Calculated properties

compound  space group  system  theory  remark  formation energy [eV]
NaLiNb₂O₆  R3, no. 146  neutral Na_Nb center (site 2 of 2), 40-atom simulation cell, with respect to the elemental phases  PET-OMat-S (machine-learned potential)  -  11.47
Sn₂GeSi₅  Cm, no. 8  neutral Si_Sn center (site 2 of 4), 48-atom simulation cell, with respect to the elemental phases  PBEsol  doubtful  -0.41
Pb₂SSe  R3̄m, no. 166  neutral V_S center, 28-atom simulation cell, with respect to the elemental phases  revPBE  doubtful: it includes the strain energy of another functional's geometry  1.38
Nb₂W₃  I4/mmm, no. 139  neutral V_W center (next to 4 Nb and 4 W), supercell size: 25 atoms, chemical potential limit: W-rich  PBEsol  -  3.76
sodium yttrium sulfide (NaYS₂)  R3̄m, no. 166  neutral Cuᵢ center, 28-atom simulation cell, with respect to the elemental phases  PBEsol  -  1.84
Cu₄In₃GaO₈  P3̄m1, no. 164  neutral V_Cu center (site 2 of 2), 48-atom simulation cell, with respect to the elemental phases  PET-OMat-S (machine-learned potential)  -  0.96
SnGe₃Si₈  P3m1, no. 156  neutral Ge_Si center (site 3 of 8), 36-atom simulation cell, with respect to the elemental phases  PBEsol  doubtful: it includes the strain energy of another functional's geometry  -0.07
GeSn₅N₈  F4̄3m, no. 216  neutral Ge_Sn center (4-fold site), 28-atom simulation cell, with respect to the elemental phases  LAK  doubtful: it includes the strain energy of another functional's geometry  0.10
ScSbSeTe₂  -  neutral Te_Sb center in a sheet, 35-atom simulation cell, with respect to the elemental phases  PBEsol  -  1.28
Pb₃Sn₂S₅  C2/m, no. 12  neutral Sᵢ center, 30-atom simulation cell, with respect to the elemental phases  AM05  doubtful: it includes the strain energy of another functional's geometry  1.57
RuNiGe₄  R3̄m, no. 166  neutral V_Ru center, 24-atom simulation cell, with respect to the elemental phases  LDA  doubtful: it includes the strain energy of another functional's geometry  1.11
β-zirconium chloronitride  -  neutral Zrᵢ center, 24-atom simulation cell, with respect to the elemental phases  PBE+D3(BJ)  -  2.40